Computed values

antipolar Pbca polymorph of HfO₂ co-substituted with yttrium (12.5% of metal sites) and cerium (6.25% of metal sites) and compensated by oxygen vacancies (3.12% of oxygen sites), stress-free, Hf₂₆Y₄Ce₂O₆₂ SQS supercell, one configuration
functional: r2SCAN+rVV10
Bader charge of Y (average): 2.25 e
Bader charge of Hf (average): 2.72 e
Bader charge of Ce (average): 2.40 e
Bader charge of O (average): -1.36 e

Y-doped wurtzite AlN with Y on 25% of cation sites, filling adjacent (0001) planes one after another, no applied stress or strain, modeled with an Al₃₆Y₁₂N₄₈ cell
functional: r2SCAN+rVV10
Bader charge of Y (average): 1.84 e
Bader charge of Al (average): 2.49 e
Bader charge of N (average): -2.32 e

orthorhombic Pca2_1 ZrO₂ with Y and Sc on 3.12% and 3.12% of the cation sites and compensating V_O on 1.56% of the O sites, stress-free, Zr₃₀YScO₆₃ SQS supercell, one configuration
functional: r2SCAN+rVV10
Bader charge of Y (average): 2.25 e
Bader charge of Zr (average): 2.69 e
Bader charge of Sc (average): 2.09 e
Bader charge of O (average): -1.35 e

Hf₀.₅Zr₀.₅O₂ with the monoclinic P21/c structure, Y acceptors on 6.25% of the cation sublattice, O-site vacancies (1.56%) providing charge compensation, on a (001) polar-phase template at +1% epitaxial strain, in its own energetically favored orientation, one Hf₁₅Zr₁₅Y₂O₆₃ quasirandom configuration
functional: r2SCAN+rVV10
Bader charge of Y (average): 2.24 e
Bader charge of Hf (average): 2.72 e
Bader charge of Zr (average): 2.68 e
Bader charge of O (average): -1.36 e

polar orthorhombic (Pca21) ZrO2 with Y on 3.12% of the cation sites and Ta on 3.12% of the cation sites, stress-free, one quasi-random Zr30YTaO64 cell
functional: r2SCAN+rVV10
Bader charge of Y (average): 2.25 e
Bader charge of Zr (average): 2.69 e
Bader charge of Ta (average): 3.04 e
Bader charge of O (average): -1.34 e

ZrO₂ in the tetragonal P42/nmc structure with Y replacing 6.25% of the cations, charge-balanced by vacancies on 1.56% of the O sites, on a (001) polar-phase template at +2% epitaxial strain, in its own energetically favored orientation, one Zr₃₀Y₂O₆₃ quasirandom configuration
functional: r2SCAN+rVV10
remark: the tetragonal cell is distorted, and is tetragonal only on average
Bader charge of Y (average): 2.27 e
Bader charge of Zr (average): 2.68 e
Bader charge of O (average): -1.35 e

polar orthorhombic (Pca21) HfO2 with Y on 3.12% of the cation sites and F on 1.56% of the anion sites, stress-free, one quasi-random Hf31YO63F cell
functional: r2SCAN+rVV10
Bader charge of Y (average): 2.26 e
Bader charge of Hf (average): 2.73 e
Bader charge of O (average): -1.37 e
Bader charge of F (average): -0.82 e

antipolar Pbca polymorph of ZrO₂ co-substituted with yttrium (12.5% of metal sites) and cerium (6.25% of metal sites) and compensated by oxygen vacancies (3.12% of oxygen sites), stress-free, Zr₂₆Y₄Ce₂O₆₂ SQS supercell, one configuration
functional: r2SCAN+rVV10
remark: the antipolar phase is strongly distorted
Bader charge of Y (average): 2.25 e
Bader charge of Zr (average): 2.68 e
Bader charge of Ce (average): 2.41 e
Bader charge of O (average): -1.35 e

antipolar Pbca polymorph of HfO₂ co-substituted with yttrium (12.5% of metal sites) and germanium (6.25% of metal sites) and compensated by oxygen vacancies (3.12% of oxygen sites), stress-free, Hf₂₆Y₄Ge₂O₆₂ SQS supercell, one configuration
functional: r2SCAN+rVV10
Bader charge of Y (average): 2.26 e
Bader charge of Hf (average): 2.72 e
Bader charge of Ge (average): 2.49 e
Bader charge of O (average): -1.37 e

Y-doped tetragonal ZrO₂ (P42/nmc, 12.5% cation substitution, 3.12% of O sites vacant for charge compensation) with dopants sequentially filling adjacent cation planes perpendicular to the b axis of the polar phase, no applied stress or strain, modeled with a Zr₂₈Y₄O₆₂ cell
functional: r2SCAN+rVV10
Bader charge of Y (average): 2.25 e
Bader charge of Zr (average): 2.69 e
Bader charge of O (average): -1.36 e

Hf₀.₅Zr₀.₅O₂ in the tetragonal P42/nmc structure with Y replacing 12.5% of the cations, charge-balanced by vacancies on 3.12% of the O sites, on a (111) polar-phase template at 0% epitaxial strain, in its own energetically favored orientation, one Hf₁₄Zr₁₄Y₄O₆₂ quasirandom configuration
functional: r2SCAN+rVV10
remark: the tetragonal cell is distorted, and is tetragonal only on average
Bader charge of Y (average): 2.26 e
Bader charge of Hf (average): 2.72 e
Bader charge of Zr (average): 2.69 e
Bader charge of O (average): -1.37 e

3.12 cat.% Y + 3.12 cat.% Ga co-doped tetragonal ZrO₂ (P42/nmc) with compensating O vacancies on 1.56% of O sites, stress-free, Zr₃₀YGaO₆₃ SQS supercell, one configuration
functional: r2SCAN+rVV10
Bader charge of Y (average): 2.26 e
Bader charge of Zr (average): 2.69 e
Bader charge of Ga (average): 2.00 e
Bader charge of O (average): -1.35 e